MgZnO2 in P4/mmm, -4.5% uniaxial strain along [100]
functional: PBEsol
lowest optical phonon at the zone centre (negative if imaginary): 181.6 cm⁻¹
mean electronic relative permittivity: 4.228

Co2MgO3 in Imm2, #44
functional: SevenNet-0 (machine-learned potential)
remark: not the ground state
lowest optical phonon at the zone centre (negative if imaginary): 96.71 cm⁻¹

PdTi3Si4 in Pm, #6
functional: MACE-MPA-0 (machine-learned potential)
lowest optical phonon at the zone centre (negative if imaginary): 75.89 cm⁻¹

PbZnSc2 in P4/mmm, #123, +4.5% [100] uniaxial strain
functional: PBEsol
lowest optical phonon at the zone centre (negative if imaginary): 88.95 cm⁻¹

ordered InP0.5Sb0.5 in R3m, #160
functional: PET-OMat-S (machine-learned potential)
lowest optical phonon at the zone centre (negative if imaginary): 26.44 cm⁻¹

CdHg3Se4 in P-43m
functional: PET-MAD-S 1.6 (machine-learned potential)
lowest optical phonon at the zone centre (negative if imaginary): 12.68 cm⁻¹

MgCdAsCl in P-6m2
functional: PW91
lowest optical phonon at the zone centre (negative if imaginary): 19.86 cm⁻¹

ordered Si0.75Sn0.25 in P-4m2, #115, -1.6% equibiaxial strain in (001)
functional: LDA
lowest optical phonon at the zone centre (negative if imaginary): 85.94 cm⁻¹